DFT results

cassiterite (SnO2), Al incorporated on the Sn sublattice neighboring Sb incorporated on the Sn sublattice, charge 0, atom: Sb with 6 O at 1.99 to 2.03 Å, part of the defect; PBEsol ΔSCF on r²SCAN geometries (remark: such values missed their lab check, which had only other elements); Sb 3d core-level binding energy shift relative to substitutional Sb on the Sn site in charge state +1: -0.41 eV